Computed values

monoclinic PbAg2SiSTe3 (space group No. 8) was studied in HSE06 hybrid DFT, where its density equals 5.985 g/cm³, its mean distance to the nearest neighbour equals 2.480 Å, its lattice constant a equals 9.428 Å, its lattice constant b equals 10.10 Å, its lattice constant c equals 6.888 Å and its β of the conventional cell equals 132.9 °.

monoclinic Sr2Ca2Mg2As3P (space group No. 8) was studied in r2SCAN meta-GGA, where its density equals 3.559 g/cm³, its mean distance to the nearest neighbour equals 2.801 Å, its lattice constant a equals 16.99 Å, its lattice constant b equals 4.362 Å, its lattice constant c equals 7.047 Å and its β of the conventional cell equals 90.15 °.